Calculated properties

## KSnH [Ama2, orthorhombic]
PET-OMAD-S (machine-learned potential) results
lowest zone-centre optic mode frequency (negative when imaginary): 51.68 cm⁻¹

## Mg₂Sc₆O [Fm3̄m, cubic]
DFT (PBEsol) results
average volume per atom: 20 Å^3/atom

## Cd₂SiTe₄ [I4̄2m, tetragonal]
DFT (PBEsol) results
average volume per atom: 33 Å^3/atom

## CdS [R3m, rhombohedral]
hybrid DFT (HSE06) results
calculated band-gap energy: 2.2 eV
experimental value: CdS (P63mc): band gap 2.45 eV (298 K)

## TaNiSi [P6̄2m, hexagonal]
r2SCAN+rVV10+SOC results
density of states N(E) averaged over approximately E_F ± 0.2 eV: 0.707 states/eV per atom

## ordered FeSi₀.₇₅Ge₀.₂₅ [Im3̄m, cubic]
vdW-DF2 results
VRH shear modulus G: 54.27 GPa
isotropic Young's modulus in the Voigt–Reuss–Hill (VRH) scheme: 147.7 GPa
max. Γ phonon freq. (computed cell): 323.3 cm⁻¹
E_mix (ref. FeSi and FeGe, both Pm3̄m): 38.32 meV per atom
Poisson's ratio from the Hill-averaged bulk and shear moduli: 0.360
longitudinal acoustic velocity (polycrystalline average): 6.057 km/s

## 21R-SiC, under uniaxial strain of +1.2% in the [11̄00] direction
PET-OMAD-S+D3(BJ) (machine-learned potential) results
total energy per atom referenced to zero strain: 2.042 meV per atom
uniaxial stress (tension positive): 5.325 GPa

## Hf₄SiC₂S [P6̄m2, hexagonal]
DFT (PBEsol) results
average volume per atom: 15 Å^3/atom

## In4GeBi2S [I-42m]
PET-MAD-S 1.6 (machine-learned potential) results
remark: without LO-TO splitting
maximum zone-center phonon frequency (no LO-TO splitting): 213 cm⁻¹

## BaBO₃ [P1, triclinic]
DFT (r2SCAN) results
lowest zone-centre optic mode frequency (negative when imaginary): 50.65 cm⁻¹
mean electronic dielectric constant ε_∞: 2.793
zero-frequency electronic refractive index (directional average): 1.671

## MgNbGa2 [P4/mmm]
DFT (PBEsol) results
remark: without LO-TO splitting
maximum zone-center phonon frequency (no LO-TO splitting): 317 cm⁻¹

## PbAg₂SiSTe₃ [Cm, monoclinic]
MACE-MPA-0 (machine-learned potential) results
bulk modulus: 26 GPa